DFT results

| Formula | Symmetry | System | Functional | Remark | Result |
|---|---|---|---|---|---|
| Zr5Ti3N4 | Pmm2 | neutral H interstitial, 36-atom cell, from the pure elements | DFT-LDA | doubtful: it includes the strain energy of another functional's geometry | formation energy E_f -1.00 eV |
| YRu2 | P63/mmc | (10-10) surface, 9.0 Å film | HSE06 hybrid DFT | - | workfunction 2.98 eV |
| CaBaSb | P4/nmm, no. 129 | - | r2SCAN meta-GGA | - | density of states N(E) averaged over approximately EF ± 0.4 eV 1.125 states/eV per atom |
| SnNbS2Se2 | P-3m1, no. 164 | neutral vacant selenium site (Va_Se), 24-atom cell | r²SCAN+D3(BJ)+SOC | - | density of states N(E) averaged over approximately EF ± 0.4 eV 0.237 states/eV per atom |
| AlTi3C2 | P63/mmc, no. 194 | substitutional sulfur on the carbon site (S_C), 1 in 16 | vdW-DF3-opt1 | - | density of states N(E) averaged over approximately EF ± 0.4 eV 0.356 states/eV per atom |
| LaCa5N4 | C2/m, no. 12 | - | HSE06 hybrid DFT | - | calculated bandgap energy 0.00 eV |
| Ni4CaO8 | R-3m, no. 166 | substitutional sulfur on the oxygen site (S_O) (site 1 of 2), 1 in 16 | optPBE-vdW | doubtful: the moment doesn't fit the electron count, so bands are partly filled on this k-mesh | net spin magnetisation per cell 3.834 μ_B; largest local spin magnetic moment μ_spin 1.379 μ_B |
| AlIr2NbSr | I-4m2, no. 119 | substitutional zirconium on the niobium site (Zr_Nb), 1 in 5 | SG4 | - | density of states N(E) averaged over approximately EF ± 0.4 eV 0.745 states/eV per atom |
| CuI | P-3m1, no. 164 | substitutional sulfur on the iodine site (S_I), 1 in 18 | rVV10 | doubtful | net spin magnetisation per cell 0.496 μ_B; largest local spin magnetic moment μ_spin 0.053 μ_B |
| Sc2La2Ge2N | I4/mmm, no. 139 | - | PET-OMat-S (machine-learned potential) | - | formation energy per atom -1.20 eV atom⁻¹ |
| Ni6CoFe2Mn | P21/m, no. 11 | - | r2SCAN meta-GGA | - | formation energy per atom -0.13 eV atom⁻¹ |
| CuPt2Co | R3m, no. 160 | (11-20) face, 4.0 Å film | r2SCAN meta-GGA | - | workfunction 4.66 eV |
| SnCa3Se4 | P4/mmm, no. 123 | (110) face, 11.8 Å film | r2SCAN meta-GGA | - | ionization potential 4.29 eV |
| Zn3Mg2S4Se | Cm, no. 8 | neutral vacant zinc site (Va_Zn) (next to 4 S), 30-atom cell, from the pure elements | DFT (PBEsol) | doubtful | formation energy E_f 4.38 eV |
| CsScMnBr6 | P312 | - | HSE06 hybrid DFT | - | formation energy per atom -1.82 eV atom⁻¹ |
| Mg2Y3Ag | P4/mmm | (110) surface, 5.2 Å film | r2SCAN meta-GGA | - | surface energy 1.05 J/m2 |